First-principles data

compound, space group, case, theory, remark, result
ZnS (zinc sulfide), "F-43m, #216", "substitutional S on the Zn site at a perfect screw dislocation, Burgers vector 1/2⟨110⟩, line along ⟨110⟩, core structure: shuffle set, in the middle of a six-membered ring, one defect per 15.2 Å of line", HSE06 on r²SCAN geometries, "the same calculation in r2SCAN missed its lab check in Si; the core shifts or is rebuilt, so it depends on the defects' spacing", "defect–dislocation interaction energy, attraction counted as positive, Fermi energy 0.13 eV above the valence band edge 2.06 eV; defect–dislocation interaction energy, attraction counted as positive, Fermi energy 3.19 eV above the valence band edge 2.97 eV"
"low-k OSG Si-O scission by HF with HCl (aqueous, cluster model Si(CH3)2(OH)-OSiH3)", -, "reactants plus 3 explicit H2O, preformed etchant complex conc. 1 M, associative mechanism", LC-ωPBE-D3(BJ)/SMD//B3LYP-D4, "this method missed its lab check; in ωB97M-V/SMD it lies below a neighboring minimum, so is no barrier from that side", "relative Gibbs energy of TS3 (Si-O scission and H transfer, 25 °C, separated reactants = 0) 58.0 kJ mol⁻¹"
a Ge dangling bond (backed by two Si and one Ge) near the interface of SiO2 on relaxed Si0.25Ge0.75(001), -, "0.9 Å into the Si0.25Ge0.75 from interface 1, total charge 0, reaction: Ge-H + H2O → Ge-OH + H2", HISS, one path at one site in one model; the reactants have a lower arrangement; not checked against measurements, IS energy vs. isolated neutral passivated site + H2O(g) -0.06 eV
Au(SO4)(OH)²⁻ ion in water solution, -, "linear, singlet, ligand bound by 1 sulfuryl O; ligand, in any protonation state: sulfate", ωB97M-V/SMD//B3LYP-D4 with 12 explicit outer waters, -, total charge on the outer waters from IAO population analysis -0.52 e
amorphous SrTiO3, -, "reaction Ti-O + H2 → Ti-H + H-O of one molecule with one Ti-O bond, at one 1.8 Å bond picked as typical, with the attacked Ti bonded to 4 O, and the leaving O to 1 Ti and 4 Sr at angles of 83°, 86°, 106° and 120° to the bond", rev-vdW-DF2 on r²SCAN+rVV10 geometries, the same calculation in r2SCAN+rVV10 missed its lab check on reaction energies; a learned potential made the glass; other bonds change too; the search is unsure in glasses with a metal; reducing the cations instead may be far more favourable; the attacked bond doesn't fully break, overall reaction energy from the free gas molecule and guest-free glass to the product (negative if downhill) 1.50 eV
non-crystalline La2Si2O7, -, "one Kr atom, at one cell's bottleneck, in a ring of 5 La and 5 O atoms, centred 1.63 Å from the nearest atom of the undisturbed glass, closest contact Kr to O 2.67 Å, at the transition state", r²SCAN+rVV10, "a learned potential made the glass; bonds of the glass change; a lower path may be missing; the top is approximate, as no saddle converged", Bader charge on Kr 0.02 e; maximum displacement d_max of any glass atom 1.51 Å; deformation energy of the glass 2.51 eV
the second transition state in the aqueous cleavage of the Ti-O bond of Ti(OH)3-OTi(OH)3 (a cluster model of TiO2) by F⁻, -, "2 further explicit waters, etchant at 1 mol/L, a path on which the metal first binds the new group; at this point: Ti-O breaks", B3LYP-D4/C-PCM, -, Ti–O(leaving group) distance 2.873 Å; magnitude of the imaginary vibrational frequency 109 cm-1
IrO2 (iridium oxide), "P4_2/mnm, #136", Pt(Ir) center, RPBE on r²SCAN geometries, not checked against measurements, solution energy of Pt relative to bulk Pt and bulk Ir 1.07 eV
ZnO (zinc oxide), "P6_3mc, #186", "wurtzite, [2-1-10] tension at a fixed hydrostatic pressure of 8 GPa, other stress components relaxed, stress and strain relative to the hydrostatic state", RPBE, -, true stress in tension at 1% strain 1.01 GPa; true stress in tension at 2.5% strain 2.52 GPa; true stress in tension at 5% strain 4.97 GPa; true stress in tension at 7.5% strain 7.24 GPa; true stress in tension at 10% strain 9.32 GPa; true stress in tension at 12.5% strain 11.0 GPa
adsorbate-free Mo(110), -, "band of the antisymmetric C-H stretch of CH3 bonded to three Mo (one mode per cell) at the reacting site after the step AlMe2(OiPr) → AlMe(OiPr)* + Me*, lateral cell size 1.1 nm²", rev-vdW-DF2, the product may have lower forms, d_avg of the bonds involved in the stretching mode 1.131 Å
Rh, Fm-3m, "free-standing 3.08 nm thick (111) film, 14 atomic layers, with 8 O atoms/nm² adsorbed in an ordered layer on the top face", RPBE on rescaled r²SCAN geometries, -, N(EF) per atom of the conductor 1.44 states/(eV atom)
non-crystalline AlF3, -, "reaction Al(py)2* + 3 F* → Al vacancy + AlF3(py)2(g) (py = pyridine) at a top Al atom (originally bonded to 5 F), lateral cell area of 1.39 nm²", RPBE//r²SCAN+rVV10, not checked against measurements; a state may be metastable; one site of one small amorphous model, etch product desorption energy 1.65 eV
α-cristobalite SiO2(101) surface with 4.9 single silanol groups per nm², -, "band of the umbrella of CH3 bonded to Si (3 modes per cell) at the reacting site after the step Hf-O-H* + SiMe3(NMe2) → Hf-O-SiMe3* + HNMe2 (earlier: HfCl4 binds at O-H and loses Cl as HCl, then H2O replaces the grafted group's Cl with OH, releasing HCl (three times)), lateral cell size 1.6 nm²", rev-vdW-DF2, such values missed their lab check in r2SCAN+rVV10; another conformer than in r2SCAN+rVV10; the product may have lower forms, intensity-weighted band center in the harmonic approximation 1237 cm-1
bare Ta(110), -, "C atom (in C2H6N; bonded to 3 H and N; one of 2 alike) of the adsorbed product of the step Ti(NMe2)4 → Ti(NMe2)3* + NMe2*, coverage 0.81 per nm²", PBEsol ΔSCF on r²SCAN+rVV10 geometries, "its lab check passed, but had no case like this; the product may have lower forms", "C 1s BE (vs. EF, one-point calibration to experiment) 285.39 eV"
H3O⁺-mediated Zn–S bond hydrolysis in Zn(OH)(H2O)2–SH (ZnS cluster model) in aqueous solution, -, "3 additional explicit water molecules, 1 M etchant, hydrolysis", r²SCAN-D4/SMD//B3LYP-D4, "this method missed its lab check; the change with temperature is unreliable; the metal has fewer neighbors than in many solids, so may react far more easily than its film; the metal may hold too few waters; ωB97M-V's barriers on metals are below measured ones", log10 of the per-bond transition state theory rate in s⁻¹ at 80 °C in 1 M etchant 4.6; log10 of the per-bond transition state theory rate in s⁻¹ at 160 °C in 1 M etchant 6.2
wurtzite gallium nitride, -, "(Mn(Ga)–Va(N)) defect complex, charge +1, spin 2, about Cs symmetry, nucleus: N with 1 Mn at 1.93 Å and 3 Ga at 1.98 Å, 1.93 Å from the atom with the most spin", hybrid DFT (HSE06), -, isotropic hyperfine parameter A_iso of ¹⁴N -3.36 MHz; axial part b of the ¹⁴N hyperfine interaction (A∥ = a_iso + 2b) -1.80 MHz; CQ(¹⁴N) 1.17 MHz; η_EFG 0.12; ∫(ρ↑ − ρ↓) dV over the atom's Voronoi cell -0.087 electrons; PAW-sphere s spin population of the atom -0.007 electrons
NiSi2 (nickel disilicide), "Fm-3m, #225", "vacancy-assisted Rh migration, on the Si sublattice, in a pair with one Si vacancy", DFT (r2SCAN), "not checked against measurements; a lower, disordered structure isn't counted; an upper bound; activation energies built on it missed their lab check", "activation energy for migration in three dimensions 1.66 eV; maximum saddle-point energy of the dopant-moving jumps, with the lowest dopant–vacancy pair as zero 0.83 eV"
IrAl, Pm-3m, "Au migration by the vacancy mechanism, on Ir's site, paired with a vacancy of Ir", PBEsol on r²SCAN geometries, the same calculation in r2SCAN missed its lab check; an upper bound, activation energy of diffusion at a fixed vacancy concentration 4.49 eV
monoclinic zirconia, -, "(C(O)–Nb(Zr)) defect complex, charge 0, spin 1/2, on the O site with 4 Zr at a mean 2.21 Å, about C1 symmetry, nucleus: Zr with 6 O at 2.04 to 2.32 Å and 1 C at 2.27 Å, 2.27 Å from the atom with the most spin", PBEsol on HSE06 geometries, this charge is never the stable one, ∫(ρ↑ − ρ↓) dV over the atom's Voronoi cell 0.028 electrons
amorphous gallium zinc oxide with an atomic Ga:Zn ratio of 1:1, -, "O atom (neighbours Ga at 1.85 Å (which has 5 O), Ga at 1.97 Å (5 O), Zn at 2.00 Å (5 O)), non-defective cell, melt-quench realization 5, spectrum broadened by 1 eV, photon energies calibrated using the experimental ZnO peak", r²SCAN with a full core hole, not checked against measurements; a learned potential made the glass, "O K-edge XANES peak height (absolute cross section, peak 1 of 2) 0.95 Mb; O K-edge XAS peak cross-section (peak 2 of 2) 0.77 Mb"
amorphous In-Ga-Zn-O (In:Ga:Zn = 1:4:1), -, "Ga atom (bonded to 4 O at 1.84 to 1.93 Å), defect-free quenched configuration #4", LAK on r²SCAN geometries, "such values missed their lab check; a learned potential made the glass; the sign means little, as η is near 1", ⁷¹Ga quadrupole coupling C_Q (eQV_zz/h) 16.6 MHz
HfZrO4, Pc, "Ta on Hf's site, net spin 1 μB at charge -2 and 0 μB at charge -3", DD-r²SCAN, one charge is never the lowest (negative U); a lower electronic state was found; such values missed their lab check, E_abs for electron photoemission to the conduction band from q = -3 (vertical) 1.96 eV
amorphous In-Zn oxide (In:Zn = 1:5), -, "Zn atom (bonded to 4 O; to 5 O without the defect; 2.37 Å from the defect) at an O vacancy (charge +2; the missing O was bonded to 1 In and 3 Zn; nearest metals Zn at 2.4 Å, Zn at 2.5 Å, Zn at 2.7 Å, Zn at 3.1 Å and In at 3.1 Å)", DFT (r2SCAN), such values missed their lab check; a learned potential made the glass; includes a lasting rearrangement of the glass, QCC C_Q for Zn-67 20.2 MHz; quadrupolar asymmetry 0.86
otherwise clean GaAs(111)B-2×2, -, "reaction C2H5* → H* + C2H4(g) (β-hydride elimination; the group's β H atom goes to a surface As atom that is bonded to its site) at two atoms of one trimer (As-C2H5 and bare As), 1.66 nm² slab cell", RPBE//r²SCAN+rVV10, not checked against measurements; a higher saddle may lie on the way; other bonds change too; the forward barrier counts from a state in which a bond has already changed; the saddle covers only part of the step; the surface rearranged as it relaxed, "barrier height with respect to the start of the path 1.57 eV; Ea,rev (from adsorbed products) 0.60 eV"
InGaZnO4 (IGZO), "P2/m, #10", "(Va(O)–Va(O)) defect complex, Ga and Zn ordered in rows, charge +1, spin 1/2, on the O site with 3 In and 1 Zn at a mean 2.12 Å and the O site with 3 In and 1 Zn at a mean 2.12 Å, about C2h symmetry, nucleus: Zn with 4 O at 1.93 to 2.17 Å, 3.75 Å from the atom with the most spin, mean of 2 alike", r²SCAN on HSE06 geometries, this charge is never the stable one, quadrupole coupling constant of ⁶⁷Zn 30.9 MHz; ∫(ρ↑ − ρ↓) dV over the atom's Voronoi cell 0.070 electrons
amorphous Ga2O3 (a-Ga2O3), -, "O atom (bonded to 3 Ga; 3.36 Å from the defect) at interstitial H (charge -1; as a hydroxyl; nearest metals Ga at 2.4 Å, Ga at 2.5 Å, Ga at 2.6 Å, Ga at 2.6 Å and Ga at 2.9 Å)", DFT (r2SCAN), "not checked against measurements; a learned potential made the glass; metals trap two of the electrons; includes a lasting rearrangement of the glass; without the cell's charged background, about 0.2 eV higher per unit of positive charge; with the core hole its sign may differ", "ΔEB(O 1s, initial state) with respect to the pristine-film O average -0.01 eV; change in the atom's initial-state O 1s binding energy on introducing the defect -0.21 eV"
"WOF4 on the Si-precovered (14.5 atoms nm⁻²), Si-terminated tetragonal WSi2(112) surface", -, simulation cell of 1.24 nm² in the surface plane, rev-vdW-DF2, this method missed its lab check on clean surfaces; an adsorbed state may be short-lived; the search may have missed a lower arrangement of the layer, "adsorbate binding energy (negative = attractive) -0.68 eV; E_ads − E_ads(clean surface), positive if weaker -0.13 eV"
BCl3 adsorbed on bare amorphous Al2O3, -, "coverage 0.90 per nm², reacted: split into BCl2 (on Al and O) and Cl (on Al), 1 B-Cl bond opened", ωB97M-V//r²SCAN+rVV10, "not checked against measurements; one small patch, and a learned potential made the glass; other products may be lower", reactive adsorption energy E_ads vs. gas-phase adsorbate (more negative = stronger binding) -3.29 eV
gas-phase dissociative electron attachment e⁻ + PdCpF → PdF + Cp⁻, -, -, CCSD(T)//ωB97X-D3(BJ), not checked against measurements; a ground state's spin is unsure, thermodynamic threshold (T = 0 K) 0.64 eV
amorphous gallium zinc oxide with an atomic Ga:Zn ratio of 1:5, -, "O atom (bonded to 1 Ga and 3 Zn; 2.79 Å from the defect) at an O vacancy holding two H (charge +2; as one H on metal and a hydroxyl; the missing O was bonded to 4 Zn; nearest metals Zn at 1.9 Å, Zn at 1.9 Å, Zn at 2.3 Å, Zn at 2.9 Å and Zn at 3.1 Å)", HSE06 on r²SCAN geometries, such values missed their lab check; a learned potential made the glass, ¹⁷O quadrupolar coupling constant C_Q 4.66 MHz
the reaction Al(dmap)Cl* → AlCl* + dmap* on Al-terminated Ni2Al3(10-11), -, dmap: 1-dimethylamino-2-propoxide, harmonic transition-state theory on RPBE//rev-vdW-DF2, DFT didn't follow the whole path, "base-10 logarithm of the forward reaction rate constant in s⁻¹ at 200 °C -0.6; base-10 logarithm of the forward reaction rate constant in s⁻¹ at 300 °C 1.8; base-10 logarithm of the forward reaction rate constant in s⁻¹ at 400 °C 3.4; log10 of the reverse rate constant in s⁻¹ at 300 °C, per site at unit coverages -0.3"
LaF3(0001), -, "ligand transfer F* + BCl3 → Cl* + BFCl2, which hands Cl to a top La atom (originally bonded to 9 F; already with 1 Cl in place of as many F), lateral cell area of 1.33 nm²", r²SCAN+rVV10, other bonds change too, Cl-La separation at the saddle point (bond formed in the reaction) 3.20 Å; B-F separation at the saddle point (bond formed in the reaction) 1.39 Å; B-Cl separation at the saddle point (bond broken in the reaction) 1.96 Å; F–La separation at the saddle point (shortest of 3 bonds broken in the reaction) 2.78 Å; F–La separation at the saddle point (longest of 3 bonds broken in the reaction) 5.00 Å; lower bound on the barrier's imaginary frequency along the reaction coordinate at the transition state 29 cm-1